First-principles data

LAK on r²SCAN geometries run on InGaZnO4 (amorphous, low density, 4.75 g/cm³), In atom (with a share of the trapped electrons; neighbours O at 2.13, 2.13 and 2.22 Å; nearest metal Zn at 2.64 Å; 1.95 Å from the defect) at an O vacancy holding one H (charge -1; as H on metal; the missing O was bonded to 1 In, 1 Ga and 1 Zn; nearest metals In at 2.0 Å, Zn at 2.0 Å, Ga at 2.0 Å, Ga at 3.0 Å and Zn at 3.7 Å) (remark: such values missed their lab check, which had only other elements; a learned potential made the glass; it may ionize in a larger cell; metals trap two of the electrons, and in HSE06 such forms are almost never as stable as charge +1) finished: ¹¹⁵In C_Q = -299 MHz, ηQ = 0.38